Computed values

At the GGA-PBEsol level, Ti2Pt6B (space group Fm-3m, cubic) (remark: doubtful: two programs disagree under PBEsol) shows a net magnetic moment of 0.3 μB/atom. According to HSE06 hybrid DFT, FeCo3Pt (space group P21/m, monoclinic) (+0.75% equibiaxial strain in (001)) has a net magnetic moment of 1.9 μB/atom.